DFT results

With RPBE on r2SCAN+rVV10 geometries, we obtain for Al adatom on free-standing DV-graphene with 4 rim C atoms exchanged for N (remark: the same calculation in r2SCAN+rVV10 missed its lab check) an E_ads at the most favorable site, referenced to the isolated atom, positive for binding of 6.84 eV and an energy at the most stable site relative to an adatom on the pristine sheet of -6.19 eV.
With transition-state theory on r2SCAN+rVV10, we obtain for the reaction FC6H4NH2 → C6H5FN* + H* (by N-H scission, opening one of the surface's Si-O bonds) on methylated amorphous SiO2 as a model for SiOCH, with 2.8 Si–CH3 nm⁻² and 1.4 OH nm⁻² (1.45 nm² supercell, gas pressure 10 Pa) (remark: this method missed its lab check on sticking probabilities; one patch of a glass that a learned potential made; the product can fall back, so it assumes a further step that takes 1 s; the slab may have a lower form) a log10 of the net rate per site in s⁻¹ at 150 °C, ignoring competing reactions of -8.3, a log10 of the net rate per site in s⁻¹ at 250 °C, ignoring competing reactions of -9.2, a log10 of the net rate per site in s⁻¹ at 350 °C, ignoring competing reactions of -10.0 and a log10 of the net rate per site in s⁻¹ at 450 °C, ignoring competing reactions of -10.5.